Computed values

With HSE06 ΔSCF on r2SCAN+rVV10 geometries, we obtain for a Cl atom (in Cl4HMoO; bonded to Mo; one of 4 alike) of the adsorbed product of the step O-H* + MoOCl4 → O-MoCl4(OH)* on α-cristobalite SiO2(101) slab with single (Q3) silanols at a coverage of 4.9 nm⁻² (θ = 0.61 nm⁻²) (remark: not checked against measurements; the product may have lower forms) a core-level Cl 2p3/2 binding-energy shift (relative to Cl bonded to Mo in gaseous MoOCl4) of -1.21 eV.

With HSE06 ΔSCF on r2SCAN+rVV10 geometries, we obtain for a Cl atom (bonded to Ti; accepting an H bond from O; one of 4 alike) of intact adsorbed TiCl4 on hydroxyl-terminated MgO(111) with 13.1 bridging OH groups per square nanometer (θ = 1.09 nm⁻²) (remark: not checked against measurements; a bond of the surface opens) a core-level Cl 2p3/2 binding-energy shift (relative to Cl bonded to Ti in gaseous TiCl4) of -5.08 eV.

Calculations on a Cl atom (in ClMoO2; bonded to Mo) of the adsorbed product of the step MoO2Cl2 → MoO2Cl* + Cl* on bare Ru(0001) (coverage 0.99 per nm²) with RPBE ΔSCF on r2SCAN+rVV10 geometries (remark: not checked against measurements; the product may have lower forms) yield a core-level Cl 2p3/2 binding-energy shift (relative to Cl bonded to Mo in gaseous MoO2Cl2, after adding the adsorbate-free surface's work function) of -3.08 eV.

With PBEsol ΔSCF on r2SCAN+rVV10 geometries, we obtain for a Cl atom (bonded to Hf) of intact adsorbed HfCl4 on clean NiSi(010) (Pnma setting, b the shortest axis) (θ = 0.89 nm⁻²) (remark: not checked against measurements; the thin slab distorts; the surface is metastable, as it has a lower form) a core-level Cl 2p3/2 binding-energy shift (relative to Cl bonded to Hf in gaseous HfCl4, after adding the adsorbate-free surface's work function) of -2.58 eV.

Calculations on a Cl atom (bonded to Al, and to Ru of the surface; one of 2 alike) of intact adsorbed AlCl3 on RuAl(110) (clean surface) (θ = 1.00 nm⁻²) with PBEsol ΔSCF on r2SCAN+rVV10 geometries (remark: not checked against measurements; at best metastable, as a reacted form is lower) yield a core-level Cl 2p3/2 binding-energy shift (relative to Cl bonded to Al in gaseous AlCl3, after adding the adsorbate-free surface's work function) of -2.73 eV.

Calculations on a Cl atom (in C2H6ClSi; bonded to Si, and to Rh of the surface) of reacted SiMe2Cl2 (split into C2H6ClSi (on Rh) and Cl (on Rh)) on clean (111) surface of rhodium (θ = 1.01 nm⁻²) with r2SCAN ΔSCF on r2SCAN+rVV10 geometries (remark: not checked against measurements; other products may be lower) yield a core-level Cl 2p3/2 binding-energy shift (relative to Cl bonded to Si in gaseous SiMe2Cl2, after adding the adsorbate-free surface's work function) of -1.88 eV, an initial-state part of the Cl 2p3/2 shift (relative to Cl bonded to Si in gaseous SiMe2Cl2, after adding the adsorbate-free surface's work function) of 1.05 eV and a final-state (screening) part of the Cl 2p3/2 shift (relative to Cl bonded to Si in gaseous SiMe2Cl2, after adding the adsorbate-free surface's work function) of -2.93 eV.

Calculations on a Cl atom (bonded to B; accepting 2 H bonds from O) of intact adsorbed BCl3 on OH-terminated amorphous InGaZnO4 (6.9 OH nm⁻²) (θ = 0.86 nm⁻²) with HSE06 ΔSCF on r2SCAN+rVV10 geometries (remark: not checked against measurements; one small patch, and a learned potential made the glass; the surface is metastable, as it has a lower form; a bond of the surface opens) yield a core-level Cl 2p3/2 binding-energy shift (relative to Cl bonded to B in gaseous BCl3) of -2.75 eV.

Calculations on a Cl atom (bonded to 3 Mo of the surface; one of 2 alike) of reacted Si2Cl6 (split into Cl4Si2 (on O) and 2 × Cl (on Mo)) on Mo(110) slab with a p(2×1) array of O adatoms in threefold-coordinated hollows (½ monolayer) (θ = 0.89 nm⁻²) with PBEsol ΔSCF on r2SCAN+rVV10 geometries (remark: not checked against measurements; other products may be lower) yield a core-level Cl 2p3/2 binding-energy shift (relative to Cl bonded to Si in gaseous Si2Cl6, after adding the adsorbate-free surface's work function) of -2.31 eV.

Calculations on a Cl atom (bonded to Ti of the surface; one of 2 alike) of reacted SiH2Cl2 (split into SiH2 (on Si and Ti) and 2 × Cl (on Ti)) on bare C54-phase TiSi2(001) (θ = 0.64 nm⁻²) with RPBE ΔSCF on r2SCAN+rVV10 geometries (remark: not checked against measurements; the thin slab distorts; the surface is metastable, as it has a lower form; other products may be lower) yield a core-level Cl 2p3/2 binding-energy shift (relative to Cl bonded to Si in gaseous SiH2Cl2, after adding the adsorbate-free surface's work function) of -4.70 eV.

With RPBE ΔSCF on r2SCAN+rVV10 geometries, we obtain for a Cl atom (in Cl2In; bonded to In, and to Si of the surface) of reacted InCl3 (split into Cl2In (on Co and Si) and Cl (on Co and Si)) on clean CoSi2(111) surface with Si–Co–Si trilayer termination (θ = 0.91 nm⁻²) (remark: not checked against measurements; other products may be lower) a core-level Cl 2p3/2 binding-energy shift (relative to Cl bonded to In in gaseous InCl3, after adding the adsorbate-free surface's work function) of -2.15 eV.

With PBEsol ΔSCF on r2SCAN+rVV10 geometries, we obtain for a Cl atom (in Cl3OW; bonded to W, and to Ir of the surface; Cl-W 2.37 Å, Cl-surface Ir 2.45 Å) of reacted WOCl4 (split into Cl3OW (on Ir) and Cl (on Ir)) on clean (111) surface of iridium (θ = 0.98 nm⁻²) (remark: not checked against measurements; other products may be lower) a core-level Cl 2p3/2 binding-energy shift (relative to Cl bonded to W in gaseous WOCl4, after adding the adsorbate-free surface's work function) of -1.45 eV.

Calculations on a Cl atom (in Cl3Si; bonded to Si; one of 2 alike) of reacted SiCl4 (split into Cl3Si (on Al and O) and Cl (on Al)) on bare alpha-Al2O3 (0001) (θ = 0.73 nm⁻²) with r2SCAN ΔSCF on r2SCAN+rVV10 geometries (remark: not checked against measurements; other products may be lower) yield a core-level Cl 2p3/2 binding-energy shift (relative to Cl bonded to Si in gaseous SiCl4) of -1.60 eV, an initial-state part of the Cl 2p3/2 shift (relative to Cl bonded to Si in gaseous SiCl4) of -0.71 eV and a final-state (screening) part of the Cl 2p3/2 shift (relative to Cl bonded to Si in gaseous SiCl4) of -0.89 eV.

With HSE06 ΔSCF on r2SCAN+rVV10 geometries, we obtain for a Cl atom (bonded to Hf of the surface) of reacted Si2Cl6 (split into Cl4Si2 (on Hf and O) and 2 × Cl (on Hf)) on bare monoclinic HfO2(-111) (coverage 0.76 per nm²) (remark: not checked against measurements; other products may be lower) a core-level Cl 2p3/2 binding-energy shift (relative to Cl bonded to Si in gaseous Si2Cl6) of -3.39 eV.

With HSE06 ΔSCF on r2SCAN+rVV10 geometries, we obtain for a Cl atom (bonded to Si of the surface; one of 2 alike) of reacted Cl2 (split into 2 × Cl (on Si)) on Si(111) with a full monolayer of H, one bound to each top Si atom (θ = 0.87 nm⁻²) (remark: not checked against measurements; other products may be lower) a core-level Cl 2p3/2 binding-energy shift (relative to Cl bonded to Cl in gaseous Cl2) of -4.33 eV.

With r2SCAN ΔSCF on r2SCAN+rVV10 geometries, we obtain for a Cl atom (bonded to Ta) of intact adsorbed TaCl5 on TiN(100) (clean surface) (θ = 0.86 nm⁻²) (remark: not checked against measurements; a charge-transfer final state, so the main line may lie higher) a core-level Cl 2p3/2 binding-energy shift (relative to Cl bonded to Ta in gaseous TaCl5, 2.27 Å from its heavy neighbour, after adding the adsorbate-free surface's work function) of -5.60 eV and a final-state (screening) part of the Cl 2p3/2 shift (relative to Cl bonded to Ta in gaseous TaCl5, 2.27 Å from its heavy neighbour, after adding the adsorbate-free surface's work function) of -1.84 eV.

With RPBE ΔSCF on r2SCAN+rVV10 geometries, we obtain for a Cl atom (in Cl3Hf; bonded to Hf, and to W of the surface; one of 2 alike) of the adsorbed product of the step HfCl4 → HfCl3* + Cl* on clean (110) surface of tungsten (θ = 0.88 nm⁻²) (remark: not checked against measurements; the product may have lower forms) a core-level Cl 2p3/2 binding-energy shift (relative to Cl bonded to Hf in gaseous HfCl4, after adding the adsorbate-free surface's work function) of -2.15 eV.